First-principles data

Compound, Symmetry, System, Theory, Remark, Result, measured
TaMo, Pm-3m, +1.5% biaxial strain in the (111) plane, SevenNet-l3i5 (machine-learned potential), -, lowest zone-centre optic mode frequency (negative when imaginary) 147.4 cm^-1, -
tetradymite-type Sb2SeTe2, -, +1.5% biaxial strain in the (0001) plane, PET-OMat-S+D3(BJ) (machine-learned potential), -, lowest zone-centre optic mode frequency (negative when imaginary) 51.73 cm^-1, -
Heusler CuRh2Sn, -, "+3.6% biaxial strain in the (001) plane, other dimensions held", r²SCAN, -, lowest zone-centre optic mode frequency (negative when imaginary) 134.0 cm^-1, -
CaHf2O6Sr, "Amm2, no. 38", -, SevenNet-l3i5 (machine-learned potential), -, lowest zone-centre optic mode frequency (negative when imaginary) -82.39 cm^-1, -
CoMgO2, "P3m1, no. 156", -, rigid-ion Morse (force field), not the ground state, lowest zone-centre optic mode frequency (negative when imaginary) 89.04 cm^-1, -
matlockite-type yttrium oxychloride, -, +3.38% shear strain between [001] and [100], LDA, -, lowest zone-centre optic mode frequency (negative when imaginary) 107.5 cm^-1; average high-frequency dielectric constant 4.502; zero-frequency electronic refractive index (directional average) 2.122, -
CuPt-ordered In2PAs, R3m, "+3% biaxial strain in the (0001) plane, other dimensions held", GFN1-xTB (tight binding), -, lowest zone-centre optic mode frequency (negative when imaginary) 37.75 cm^-1, -
MoN4W2Zr, "P3m1, no. 156", -, PET-OMAD-S (machine-learned potential), -, lowest zone-centre optic mode frequency (negative when imaginary) 103.4 cm^-1, -
HfO8TiZr2, "C222, no. 21", +1.6% uniaxial strain along [001], r²SCAN, -, lowest zone-centre optic mode frequency (negative when imaginary) 100.2 cm^-1, -
wurtzite zinc sulfide, -, "-1.5% biaxial strain in the (0001) plane, other dimensions held", GGA-PBE, -, lowest zone-centre optic mode frequency (negative when imaginary) 68.53 cm^-1; average high-frequency dielectric constant 5.840, "unstrained ZnS (cubic, F-43m): electronic permittivity = 5.13"
NiPdPtRu3, "Pmm2, no. 25", -, PET-OMat-S (machine-learned potential), -, lowest zone-centre optic mode frequency (negative when imaginary) 98.64 cm^-1, -
lithium tetrafluoroaluminate, "Cmmm, no. 65", -, GGA-PBEsol, -, lowest zone-centre optic mode frequency (negative when imaginary) 80.89 cm^-1; average high-frequency dielectric constant 2.035; zero-frequency electronic refractive index (directional average) 1.427, -
MgCdZn2O4, Amm2, +0.8% uniaxial strain along [010], PET-OMat-S (machine-learned potential), -, lowest zone-centre optic mode frequency (negative when imaginary) 54.58 cm^-1, -
As3GaPSb3, "Pmm2, no. 25", -, LDA, -, lowest zone-centre optic mode frequency (negative when imaginary) 50.65 cm^-1, -
Co3Ni3Cu2, Pmm2, -, EAM (force field), -, lowest zone-centre optic mode frequency (negative when imaginary) 119.5 cm^-1, -
ZrSi5N8, Pm, -, GFN1-xTB (tight binding), -, lowest zone-centre optic mode frequency (negative when imaginary) 64.97 cm^-1, -